Calculated properties

r2SCAN+rVV10 predicts that an O atom (in O3Ru; bonded to Ru, and to Si and Co of the surface) of reacted RuO4 (split into O3Ru (on Co and Si) and O (on Co and Si)) on bare CoSi2(111), ending in a Si-Co-Si trilayer (coverage 0.91 per nm²) (remark: other products may be lower) has a length of the O–Ru bond of 2.02 angstrom, a d(O–Si_surf) of 1.68 angstrom, a d(O–Co_surf) of 1.90 angstrom and a height above the topmost non-hydrogen atom of the adsorbate-free surface of 1.1 angstrom.